Calculated properties

r2SCAN run on Cu5In (space group C2/m), +3% biaxial strain in the (001) plane finished: theoretical energy gap = 0.00 eV
r2SCAN run on hexagonal close-packed Mg, under uniaxial strain of -1.2% in the [11-20] direction finished: electron-phonon coupling strength λ = 0.225, mean free path le of conduction electrons at 300 K = 27.03 nm [measured: unstrained Mg (P63/mmc): electron–phonon coupling constant 0.28 (point-contact (transport-like) lambda, free-electron model, point-contact spectroscopy)]
HSE06 run on ZrNiCuZn (space group F-43m, No. 216), at the lattice parameters of TiNiCuZn finished: total magnetic moment per atom = 0.10 Bohr magnetons per atom
HSE06 run on Y₂NBi (space group P4/nmm, No. 129) finished: theoretical energy gap = 0.00 eV
GFN1-xTB (tight binding) run on Si₂CGe (space group P-4m2, No. 115) finished: mean atomic volume = 16.3 Å³/atom
MACE-MPA-0 (machine-learned potential) run on Cu3Se2 (space group R32) finished: K0 = 56 GPa
LDA run on NiP₂ (space group Pnnm, No. 58), at the lattice parameters of NiAs₂ finished: electronic DOS in a window of about ±0.2 eV centered on the Fermi energy = 0.396 states/eV per atom
r2SCAN run on β-TeO₃, under uniaxial strain of -1.5% in the [0001] direction finished: mean transverse strain ε_trans = 0.673 %
CHGNet 0.3.0 (machine-learned potential) run on Ni₄Au (space group R-3m, No. 166), at 8 GPa finished: lowest Γ-point phonon frequency excluding acoustic modes (imaginary reported as negative) = 21.94 cm⁻¹
MACE-MPA-0 (machine-learned potential) run on InGa₃Sb₃As (space group Pmm2, No. 25), under uniaxial strain of +0.75% in the [100] direction finished: lowest Γ-point phonon frequency excluding acoustic modes (imaginary reported as negative) = 44.05 cm⁻¹
PBEsol run on LaNi₄Zn (space group Cmmm, No. 65) finished: K0 = 139 GPa
HSE06 run on Ba₃Cr₂S₆ (space group I4/mmm, No. 139) finished: total magnetic moment per atom = 0.55 Bohr magnetons per atom
AM05 run on Al₂B₂As₃P (space group Pm, No. 6) finished: excess enthalpy over a mechanical mixture of Pmn21 AlBP₂ and Pmn21 AlBAs₂ = 26.87 meV per atom
PET-OMAD-S (machine-learned potential) run on TeN₂ (space group Fd-3m, No. 227) finished: lowest Γ-point phonon frequency excluding acoustic modes (imaginary reported as negative) = -266.3 cm⁻¹
PET-OMAD-S (machine-learned potential) run on Cr3Si-type Nb₃Sb, at 2 GPa finished: K0 = 174 GPa
r2SCAN run on Zn₃SeTeS (space group Cc, No. 9) finished: εs = 9.8
HSE06 run on ScIrRhSi₂ (space group I-4m2, No. 119) finished: electronic DOS in a window of about ±0.2 eV centered on the Fermi energy = 0.295 states/eV per atom, Voigt–Reuss–Hill shear modulus = 101.5 GPa, aggregate Young's modulus Y (VRH) = 259.0 GPa, C11 = 319.7 GPa, C12 = 151.9 GPa, C13 = 114.2 GPa
SevenNet-0 (machine-learned potential) run on CsLi₂BiBr₆ (space group R-3, No. 148), +1% (10-10) biaxial strain finished: mean atomic volume = 39.0 Å³/atom
r2SCAN run on AuInS2 (space group R-3m) finished: lattice parameter a = 3.884 angstrom, lattice constant c = 21.91 angstrom, density = 6.544 g/cm^3, mean nearest-neighbour distance = 2.368 angstrom, minimum first-shell coordination distance d_min of In = 2.628 angstrom, longest In–neighbour distance in the first coordination sphere = 2.628 angstrom
r2SCAN run on NiCu₄ (space group I4/m, No. 87) (remark: without LO-TO splitting) finished: maximum zone-center phonon frequency (no LO-TO splitting) = 246 cm⁻¹
HSE06 run on In₃AlGaSb₅ (space group Cm, No. 8) finished: harmonic average of the effective mass of holes over crystal directions = 0.096 mₑ, excess enthalpy over a mechanical mixture of Cm In₃Ga₂Sb₅ and Cm In₃Al₂Sb₅ = 0.359 meV per atom
r2SCAN run on m-LaNbO₄, +1.6% strain along the [001] axis, no transverse cell relaxation finished: strain energy = 1.968 meV per atom, σ (uniaxial, tension positive) = 2.767 GPa
LAK run on RhPt₂ (space group P-3m1, No. 164) finished: theoretical energy gap = 0.00 eV
PBEsol run on Ga₃AlP₂As₂ (space group Fmm2, No. 42), [010]–[001] shear strain: +5.4% (remark: without LO-TO splitting) finished: maximum zone-center phonon frequency (no LO-TO splitting) = 420 cm⁻¹